First-principles data

With GW (G0W0 from r2SCAN), we obtain for monoclinic SrNa2SiSSe3 (space group Cm, #8) a calculated energy band gap of 3.9 eV.

Calculations on monoclinic Na2Ga2O2SSe (space group Pm, #6) (under biaxial strain of -1% in the (001) plane) with mBJ yield a calculated energy band gap of 4.4 eV.

Calculations on monoclinic KAlTe2 (space group C2, #5) with PBEsol yield a polycrystalline transverse sound velocity of 0.925 km/s and a Θ_D (elastic) of 90.05 K.

With PBEsol, we obtain for orthorhombic Y2CoGe (space group Amm2, #38) a polycrystalline transverse sound velocity of 2.206 km/s and a Θ_D (elastic) of 269.0 K.

With HSE12s, we obtain for orthorhombic YHfZr2 (space group Cmmm, #65) a density of electronic states g(E) within roughly 0.2 eV on either side of the Fermi level of 1.271 states/eV per atom and an average Fermi velocity of 3.872 10⁵ m/s.

With PBE0, we obtain for monoclinic Cu2CdSiSSe3 (space group Cm, #8) a calculated minimum direct band gap of 2.364 eV.

Calculations on monoclinic NaAgAlF6 (space group C2, #5) with r2SCAN yield a ρ_calc of 3.825 g/cm³, an average nearest-neighbor distance of 1.899 Å, a lattice parameter a of 5.550 Å, a b-axis lattice constant of 9.060 Å, a c-axis length of 4.698 Å and a lattice angle β of the conventional cell of 92.51 degrees.

Calculations on Ca4SeSF4 (space group C2/m) with PBEsol+D3 yield a calculated energy band gap of 3.1 eV.

With LDA, we obtain for tetragonal LaNiIn3 (space group I-4m2, #119) a formation enthalpy of -0.3 eV/atom.

Calculations on monoclinic Ba2Sn3O8 (space group C2/m, #12) (under biaxial strain of +1.5% in the (001) plane) with PBEsol yield a volume per atom of 16 Å^3/atom.

Calculations on orthorhombic SrPtSb2 (space group Cmmm, #65) with HISS yield a density of electronic states g(E) within roughly 0.2 eV on either side of the Fermi level of 0.095 states/eV per atom, an isotropic shear modulus μ (Hill approximation) of 24.53 GPa, an aggregate Young's modulus Y (VRH) of 63.77 GPa, a ν_VRH of 0.300, a polycrystalline P-wave velocity of 3.297 km/s and a polycrystalline transverse sound velocity of 1.763 km/s.

With PBEsol, we obtain for rhombohedral Li2AuInCl6 (space group R3, #146) (remark: without LO-TO splitting) a highest optical phonon frequency at Γ of 277 cm⁻¹.

With r2SCAN+SOC, we obtain for trigonal NaSrRhF6 (space group P312, #149) a formation enthalpy of -2.9 eV/atom.

Calculations on orthorhombic iridium monoboride (space group Cmcm, #63) with PBEsol (remark: without LO-TO splitting) yield a highest optical phonon frequency at Γ of 640 cm⁻¹.

With SG4, we obtain for rhombohedral BiIn3S2Te4 (space group R3m, #160) a density of electronic states g(E) within roughly 0.2 eV on either side of the Fermi level of 0.226 states/eV per atom.

With r2SCAN, we obtain for γ-molybdenum monocarbide (under biaxial strain of +2% in the (10-10) plane) a lowest ω_opt(Γ) (< 0 if imaginary) of 450.4 cm⁻¹.